Task: estimate the DFT (r2SCAN) result for NiCo$_2$IrSi$_8$ in C2/m.
Answer: average of the 8 shortest interatomic distances from the Ir site 2.437 angstrom

Task: estimate the DFT-PBEsol result for Co3IrSi8 in C2/m.
Answer: average of the 8 shortest interatomic distances from the Ir site 2.439 angstrom

Task: estimate the DFT-PBE result for Ir$_2$CoRuSi$_8$ in P2/m.
Answer: average of the 8 shortest interatomic distances from the Ir site 2.474 angstrom